Calculated properties

DD-PBE0 on HSE06 geometries predicts that a nearest-neighbor Nb(Hf)–F(i) pair in monoclinic hafnium oxide (P21/c) (charge -2, spin 1, about C1 symmetry, nucleus: Nb with 7 O at 2.07 to 2.33 Å, part of the defect and with the most spin) (remark: transition-metal guests' couplings missed their lab check; the orbital term is left out, and may be large) has an axial part (A∥ − A_iso)/2 of the niobium-93 hyperfine tensor of 18.8 MHz.